Simulation summary

Pd3Ag2Al [Cmmm, No. 65]; r2SCAN; mean Bader atomic volume of palladium 18.1 Å3; mean Bader atomic volume of silver 16.0 Å3; mean Bader atomic volume of aluminum 6.3 Å3